DFT results

Compound; Symmetry; System; Method; Remark; Result
amorphous Si2N2O surface carrying 1.7 × 10¹⁴ NH2, 3.4 × 10¹⁴ OH and 3.4 × 10¹⁴ NH per cm²; -; band of the antisymmetric N-H stretch of NH2 bonded to Si (2 modes per cell), 1.2 nm² surface cell; GGA-PBEsol; one small patch, and a learned potential made the glass; average length of the bonds undergoing the stretching vibration 1.021 angstrom
gaseous Sn(SiH3); -; name: (silyl)tin; binary-encounter-Bethe (BEB) theory on Hartree-Fock orbitals with an ωB97M-V threshold; not checked against measurements; "total ionisation cross section σ_ion for 8 eV electrons 0.226 Å²; total ionisation cross section σ_ion for 10 eV electrons 1.30 Å²; total ionisation cross section σ_ion for 12 eV electrons 2.38 Å²; total ionisation cross section σ_ion for 15 eV electrons 4.02 Å²; total ionisation cross section σ_ion for 20 eV electrons 6.46 Å²; total ionisation cross section σ_ion for 30 eV electrons 9.06 Å²"
InGaZnO4 with an amorphous structure; -; O atom (neighbours Ga at 1.84 Å (which has 4 O), In at 2.10 Å (6 O), In at 2.20 Å (5 O)), defect-free quenched configuration #5, spectral broadening 1 eV, measured ZnO peak used as the energy calibration standard; LAK with a full core hole on r2SCAN geometries; "not checked against measurements; a learned potential made the glass"; "oxygen K-edge photoabsorption cross section at peak 1 of 4 1.04 Mb; cross section at the 2nd of 4 maxima in the O K-edge NEXAFS 0.86 Mb; σ_peak (O K-edge XAS, peak 3 of 4) 0.69 Mb; peak absorption cross section σ_peak at the oxygen K edge (4th peak out of 4) 0.39 Mb"
gas-phase reaction SnMe(NMe2)3 + HF → SnF(NMe2)3 + CH4; -; -; PBE0-D3(BJ); not checked against measurements; "reaction enthalpy ΔHr at T = 298 K -79.2 kJ mol⁻¹; ΔrS(298 K, 1 bar) -3 J/(mol K)"
monoclinic HfO2; -; Mg–N complex (Mg_{Hf}–N_{O}), most stable geometry for each charge state; DD-r2SCAN; "the supercell may bias an open shell's anisotropy; not checked against measurements"; "change in formation energy per unit tensile biaxial strain in the (001) plane for charge state +2 with the Fermi level at the valence band maximum -112 meV/%; formation energy change per unit tensile strain under [100] uniaxial stress, q = +2, EF at the valence band maximum -9 meV/%"
bare ruthenium(0001); -; "MoCl5 adsorbed on a full inhibitor layer of pyridine (bound by pyridine → pyridine*; 2.5 per nm²), less one molecule per cell,, surface cell area 1.57 nm²"; optB88-vdW//r2SCAN+rVV10; not checked against measurements; E_ads of the molecule (negative = bound) -5.19 eV
H2* on Cl-precovered Rh(111), 7.0 Cl nm⁻²; -; supercell area of 1.01 nm²; RPBE//rev-vdW-DF2; a rough estimate, and no saddle; penetration energy of the molecule through the preadsorbed layer vs. gas phase 0.48 eV
Ge(111), with one H on each top Ge atom; -; recoil ejection of GeH from the surface, kick along the outward normal to the group GeH as a whole, which has 3 Ge-Ge bonds to the surface and whose Ge lies 1.55 Å below the highest atom, 1.25 nm² cell at 0 K, one trajectory after a recoil of 7.214 eV; r2SCAN molecular dynamics; -; "force pulling the GeH fragment back toward the surface at 13.56 fs 3.19 eV/Å; force pulling the GeH fragment back toward the surface at 26.65 fs 4.18 eV/Å; force pulling the GeH fragment back toward the surface at 42.05 fs 3.31 eV/Å; force pulling the GeH fragment back toward the surface at 63.59 fs 1.57 eV/Å; force pulling the GeH fragment back toward the surface at 92.33 fs 1.00 eV/Å; force pulling the GeH fragment back toward the surface at 129.98 fs 0.07 eV/Å"
InN; -; As on the In site (As_{In}), N_defect = 1e20 cm^-3, charge state +2, free-carrier scattering omitted; r2SCAN + T-matrix and Boltzmann transport; this method missed its lab check on dopants that give free carriers; "avg. phonon-defect scattering rate (ΔM only, f = 0.5 THz) 0.0024 ns⁻¹; avg. phonon-defect scattering rate (ΔM only, f = 1 THz) 0.038 ns⁻¹; avg. phonon-defect scattering rate (ΔM only, f = 1.5 THz) 0.20 ns⁻¹; avg. phonon-defect scattering rate (ΔM only, f = 2 THz) 0.68 ns⁻¹; avg. phonon-defect scattering rate (ΔM only, f = 3 THz) 7.6 ns⁻¹; avg. phonon-defect scattering rate (ΔM only, f = 4 THz) 17 ns⁻¹"
gaseous SbMe2I; -; -; PBE0-D3(BJ); -; "electric dipole moment 2.79 D; E_HOMO -6.79 eV; calculated HOMO–LUMO gap 5.17 eV; ZPE correction to the electronic energy 191.9 kJ mol⁻¹; standard molar entropy at 298 K 377 J/(mol K); harmonic wavenumber of the strongest infrared band 526 cm⁻¹"
amorphous In-Ga-Zn oxide (In:Ga:Zn = 4:2:3); -; "O atom (bonded to 1 In, 1 Ga and 2 Zn; 3.80 Å from the defect) at interstitial H (charge +1; as a hydroxyl; nearest metals Ga at 2.5 Å, In at 2.5 Å, In at 2.6 Å, Ga at 2.7 Å and In at 2.8 Å)"; LAK on r2SCAN geometries; "such values missed their lab check; a learned potential made the glass"; electric quadrupole coupling constant C_Q of the O-17 nucleus -2.40 MHz
δ-ZnCl2(100); -; reaction Zn(NMe3)* + 2 Cl* → Zn vacancy + ZnCl2(NMe3)(g) at a top Zn atom (originally bonded to 4 Cl), 1.82 nm² cell; RPBE//r2SCAN+rVV10; not checked against measurements; energy to desorb the etch product 0.59 eV
Cl-covered Si(111); -; "reaction GeH4(g) + Cl* → GeH3* + HCl(g) (exchange with a surface group; the two bonds swap partners) at a surface Si atom, 1.15 nm² cell"; RPBE//r2SCAN+rVV10; not checked against measurements; "reactant adsorption energy (negative if bound) 0.07 eV; E_rxn (non-interacting reactants to non-interacting products) 0.68 eV; energy of the adsorbed products relative to the separated reactants, prior to desorption 0.71 eV; desorption energy of the gas-phase product -0.04 eV"
Cu; Fm-3m; adsorbed atomic N on the (111) surface, unreconstructed, with the A step (close-packed, with a square microfacet), on the vicinal (557) surface with terraces 12.4 Å wide, one N per 7.6 Å of step; RPBE on rescaled PBEsol geometries; not checked against measurements; "energetic preference for the best step site over the best terrace site (positive for accumulation at steps) 0.51 eV; change in step formation energy per unit length when N moves from a terrace site to a step site -66 meV/Å; base-10 logarithm of the occupation of the most favourable step site relative to the most favourable terrace site (dilute Boltzmann approximation, 25 °C) 8.7; base-10 logarithm of the occupation of the most favourable step site relative to the most favourable terrace site (dilute Boltzmann approximation, 200 °C) 5.5; base-10 logarithm of the occupation of the most favourable step site relative to the most favourable terrace site (dilute Boltzmann approximation, 400 °C) 3.8"
unsupported slab model of β-Ga2O3(-201) built from 6 cation layers of the C2/m crystal; -; 2×1 slab with NH3 adsorbed on both sides, 1 per 45 Å² on each, indexed to a 12.2 × 3.0 × 5.8 Å cell; one-shot HSE06 on r2SCAN+rVV10 orbitals and geometries; "not checked against measurements; sensitive to the arrangement of H; the k-mesh can miss a band edge"; "depth of the valence band maximum below the higher of the two surface vacuum levels 6.15 eV; ionization potential (IP) at the face with the lower vacuum level 6.11 eV; χ (face with higher E_vac) 1.97 eV; electron affinity (EA) on the lower-vacuum-level side 1.92 eV; calculated energy band gap (counting any surface states) 4.2 eV"
Rh5 supported on trimethylsilylated α-cristobalite SiO2(101) with OSiMe3 and OH surface densities of 2.4 and 2.4 nm⁻², respectively; -; putative global minimum, unreacted with the surface; rev-vdW-DF2; "the same calculation in r2SCAN+rVV10 missed its lab check; an atom lies within the surface; may include a change of the surface itself; rests on an intact structure that is metastable against reacting with the surface"; "energy released per atom when isolated adatoms aggregate into the cluster (positive if exothermic) 1.53 eV; reaction energy for cluster(N) → cluster(N−1) + isolated adatom, all adsorbed 2.13 eV"
GaAl7N8; Cm; Pt on Al's site, an ordered alloy, on the 2a site with 4 N neighbours at a mean 1.90 Å; r2SCAN with HSE06 band edges; -; "zero-phonon transition energy for hole capture by the q = -1 defect 2.92 eV; relaxation energy for hole capture in charge state -1 0.78 eV; avg. phonon energy (h⁺ capture at q = -1) 57 meV; lower limit on the Huang–Rhys factor for hole capture by a center of charge -1 13.8; classical barrier for nonradiative hole capture in charge state -1 1.47 eV; PL band width W(300 K) for hole capture by the -1 state 0.55 eV"
gaseous Ta(NEtMe); -; name: (ethylmethylamido)tantalum; CCSD(T)//ωB97X-D3(BJ); "not checked against measurements; not a one-electron transition, so may not be a spectrum's first strong band"; vertical ionization energy 6.64 eV
non-crystalline In–Ga–Zn oxide with [In]:[Ga]:[Zn] = 2:1:1; -; O atom (neighbours In at 2.02 Å (which has 5 O), In at 2.14 Å (6 O), In at 2.14 Å (6 O)), defect-free quenched configuration #2, spectral broadening 1 eV, measured ZnO peak used as the energy calibration standard; r2SCAN with a full core hole; "not checked against measurements; a learned potential made the glass"; "oxygen K-edge photoabsorption cross section at peak 1 of 5 0.86 Mb; cross section at the 2nd of 5 maxima in the O K-edge NEXAFS 0.70 Mb; σ_peak (O K-edge XAS, peak 3 of 5) 0.75 Mb; peak absorption cross section σ_peak at the oxygen K edge (4th peak out of 5) 0.40 Mb; peak absorption cross section σ_peak at the oxygen K edge (5th peak out of 5) 0.37 Mb"
hydroxylated α-Al2O3(0001) surface with 15.3 bridging OH groups per nm²; -; "band of the antisymmetric Si-Cl stretch of Cl bonded to Si (mixed with the skeletal bend at Si bonded to three Cl and O; 2 modes per cell) at the reacting site after the step O-H* + SiCl4 → O-SiCl3* + HCl, 1.4 nm² surface cell"; r2SCAN+rVV10; "not checked against measurements; the product may have lower forms; less sure, as it couples to atoms that were held"; infrared intensity per cell for polarization perpendicular to the surface 2.1 km/mol
gas-phase dissociative electron attachment e⁻ + MoMeCl5 → MoMeCl4 + Cl⁻; -; -; PBE0-D3(BJ)//ωB97X-D3(BJ); not checked against measurements; thermodynamic energy threshold E_thr at 0 K -2.23 eV
the aqueous cleavage of the Sn-O bond of Sn(OH)3-OIn(OH)2(H2O) (a cluster model of an oxide of In, Ga, Zn or Sn, such as IGZO or ITO) by H2O2 (keeping its O-O bond); -; 3 further explicit waters, etchant at 1 mol/L, a path on which the metal first binds the new group; ωB97M-V/SMD//B3LYP-D4; "this method missed its lab check; the metal has fewer neighbors than in many solids, so may react far more easily than its film; the metal may hold too few waters; ωB97M-V's barriers on metals are below measured ones; forms with a further bridge, which can be much lower, were left out"; "ΔG‡ at 25 °C (maximum rise in G from the reactants or any prior minimum) 42.7 kJ mol⁻¹; common logarithm of the transition-state theory (TST) rate per bond per second in 1 molar etchant at 25 °C 5.3"
F-substituted O site in an a-Ta2O5 layer stack contacted by TiN(001) electrodes; -; 2.0 angstrom from the electrode's outer atomic plane at interface no. 1, bonding partners 2 Ta and 1 Ti, 8.6×10¹³ per square centimetre; GGA-PBEsol; "one site in one model; includes another atom's leaving its site; includes a wider rearrangement of the stack; another form of the defect shifts it differently; the oxide holds a little charge at the Fermi level; only its sign was checked against measurements"; shift of the metal/oxide barrier for electrons (positive toward higher effective work function) 0.13 eV
cubic NTi; #225; freestanding 4.02 nm (100) film, thickness 19 ML, temperature 300 K, current direction [001]; RPBE on rescaled r2SCAN geometries; not checked against measurements; "ballistic conductance per unit width for a Fermi level shift of -0.2 eV 52.9 G₀/nm; ballistic conductance per unit width for a Fermi level shift of -0.1 eV 55.1 G₀/nm; ballistic conductance per unit width for a Fermi level shift of +0.1 eV 57.8 G₀/nm; ballistic conductance per unit width for a Fermi level shift of +0.2 eV 60.6 G₀/nm"
reaction chain-C6* → CCCCC* + C* on Si-terminated IrSi(011) (axes b < a < c); -; chain-C6: a chain of bare carbon atoms; harmonic transition-state theory on optB88-vdW//rev-vdW-DF2; the same calculation in rev-vdW-DF2 missed its lab check on barriers; "200 °C forward rate constant, log10(k/s⁻¹) -10.4; 300 °C forward rate constant, log10(k/s⁻¹) -6.4; 400 °C forward rate constant, log10(k/s⁻¹) -3.6; log10 of the site-normalized backward rate constant in s⁻¹ at unit coverages, 300 °C 5.8"
gas-phase reaction Ti(OMe)4(OH2) → Ti(OMe)4 + H2O; -; -; PBE0-D3(BJ); not checked against measurements; "BDE at 298 K 30.5 kJ mol⁻¹; ΔrS(298 K, 1 bar) 155 J/(mol K)"
anion dissociation (CoClBr2⁻ → CoClBr + Br⁻, gas phase); -; -; ωB97M-V//ωB97X-D3(BJ); not checked against measurements; 0 K dissociation energy 2.42 eV
ion-pair dissociation of gaseous LuH into Lu⁺ and H⁻ by electron impact; -; -; PBE0-D3(BJ)//ωB97X-D3(BJ); not checked against measurements; thermodynamic energy threshold E_thr at 0 K 7.92 eV
Σ61 (954)[-111] symmetric tilt grain boundary in bcc W; -; -; r²SCAN; not checked against measurements; work of separation, W_sep 5.67 J m⁻²
non-crystalline In–Ga–Zn oxide with [In]:[Ga]:[Zn] = 5:1:6; -; "Zn atom (bonded to 3 O and 1 H; to 4 O without the defect; 1.86 Å from the defect) at an O vacancy holding one H (charge +1; as H on metal; the missing O was bonded to 1 In, 1 Ga and 1 Zn; nearest metals Ga at 1.8 Å, Zn at 2.0 Å, In at 2.5 Å, Zn at 3.3 Å and In at 3.8 Å)"; HSE06 on r2SCAN geometries; "such values missed their lab check; a learned potential made the glass"; ⁶⁷Zn quadrupolar coupling constant C_Q 25.3 MHz
bixbyite In2O3; -; vacancy-mediated F diffusion on the O sublattice, path: the lowest for long-range travel, charge +3; GGA-PBEsol; "the pair may not be bound; a rival form or path lies close; not checked against measurements"; "pressure derivative of the migration barrier, dE_m/dP 2.9 Å3; rate of change of the diffusion barrier with equibiaxial tensile strain in the (001) plane, lowest value over orientations -62 meV/%; maximum ∂Em/∂ε_biax over orientations, (001) plane, tensile strain positive -2 meV/%; lower limit over orientations of the slope of hopping barrier versus tensile strain, uniaxial loading along [110] -43 meV/%; upper limit over orientations of the slope of hopping barrier versus tensile strain, uniaxial loading along [110] 28 meV/%"
non-crystalline In–Ga–Zn oxide with [In]:[Ga]:[Zn] = 1:1:2; -; "O atom (of a hydroxyl; neighbours Zn at 2.00 Å (which has 4 O), Zn at 2.04 Å (4 O), In at 2.39 Å (6 O); H at 0.967 Å; 0.97 Å from the defect) at an O vacancy holding two H (charge +2; as one H on metal and a hydroxyl; the missing O was bonded to 2 In and 2 Zn; nearest metals In at 2.0 Å, Zn at 2.5 Å, In at 2.8 Å, Zn at 3.1 Å and Zn at 3.5 Å)"; HSE06 on r2SCAN geometries; "such values missed their lab check; a learned potential made the glass"; "electric quadrupole coupling constant C_Q of the O-17 nucleus -6.36 MHz; EFG tensor asymmetry 0.23"